First-principles data

Within HSE06 fit to orders, double perovskite Dy₂NiMnO₆ (transition: Curie) is found to have a mean-field Curie temperature from HSE06 energy mapping of 153 K, a paramagnetic Curie temperature θp by energy-mapping analysis with HSE06 of 145 K, a spin-wave bandwidth (HSE06, total-energy mapping) of 68 meV and a spin-wave stiffness constant from a fit to HSE06 energies of magnetic configurations of 71 meV Å².

rhombohedral AlVO₃ in R3c (transition: Curie) was studied in HSE06 fit to orders, where its mean-field Curie temperature from HSE06 energy mapping equals 65 K, its paramagnetic Curie temperature θp by energy-mapping analysis with HSE06 equals 65 K, its spin-wave bandwidth (HSE06, total-energy mapping) equals 38 meV and its spin-wave stiffness constant from a fit to HSE06 energies of magnetic configurations equals 29 meV Å².

Pr3CoO6 in Cmc21 (transition: Curie) was studied in HSE06 fit to orders, where its mean-field Curie temperature from HSE06 energy mapping equals 18 K, its paramagnetic Curie temperature θp by energy-mapping analysis with HSE06 equals 18 K, its spin-wave bandwidth (HSE06, total-energy mapping) equals 4 meV and its spin-wave stiffness constant from a fit to HSE06 energies of magnetic configurations equals 9 meV Å².